| Crystal | Space group | System | Functional | Result |
|---|---|---|---|---|
| Cd2SSe | P3m1 | (11-20) surface, 8.4 Å film | LDA | calculated band gap 1.6 eV |
| Pt₁₀Mn₂AsP | No. 139 | - | SevenNet-l3i5 (machine-learned potential) | enthalpy of formation -0.3 eV atom⁻¹ |
| Li₂O | No. 136 | (110) surface plane, 9.1-Å-thick slab | EV93 | electron affinity (EA) 1.2 eV |
| NbNaCs₂OF₅ | No. 107 | Ta_{Nb} defect, site fraction 1/4 | HSE06 | substitution energy E_sub -0.1 eV |
| HgAg₂Br₂I₂ | No. 3 | - | DSH | calculated largest gap near E_F 2.943 eV; calculated E_gap (HOMO-LUMO) 2.943 eV |
| Al₃AgNiPt | No. 156 | - | r²SCAN | density of states within about 0.4 eV of the Fermi energy 0.339 states/eV per atom |
| ZnSnO₂ | No. 6 | Sn_{Zn}× defect (site 1 of 2), 32-atom simulation cell | PBEsol+D3 | calculated largest gap near E_F 0.606 eV; calculated E_gap (HOMO-LUMO) 0.606 eV |
| Ag₃PSe₄ | No. 31 | Ge_{Se} defect (site 1 of 3), site fraction 1/16 | HSE06 | calculated largest gap near E_F 1.216 eV; calculated E_gap (HOMO-LUMO) 1.216 eV |
| AlTiNbO6 | Cc | - | PBEsol+DMFT | maximum dynamically screened moment of a d shell in the paramagnetic state 0.000 μB; largest instantaneous d-shell magnetic moment 1.359 μB |
| Pb7Bi4Se13 | P-1 | neutral Cu interstitial, 48-atom cell, from the pure elements | MACE-MPA-0 (machine-learned potential) | energy of formation 0.4 eV |
| Sc₂FeSiSn | No. 12 | Sn_{Fe}× defect, 30-atom simulation cell | PBEsol | average nearest-neighbor outward relaxation at the defect site 0.260 angstrom; maximum displacement of a host atom from its unrelaxed position 0.364 angstrom |
| Al₂Nb₂Ti₃ | No. 166 | - | PBEsol | min. optical phonon freq. at Γ (imag. as negative) 117.0 cm⁻¹ |